rock-salt magnesia, Cr at the Mg position (Cr(Mg)), charge 0, spin 2, about D4h symmetry, nucleus: Mg with 6 O at 2.05 to 2.11 Å, 4.23 Å from the atom with the most spin, mean of 4 alike
functional: DD-PBE0 on HSE06 geometries
²⁵Mg quadrupolar coupling constant CQ: -3.11 MHz
spin-up minus spin-down electron count in the atom's Voronoi cell: 0.003 electrons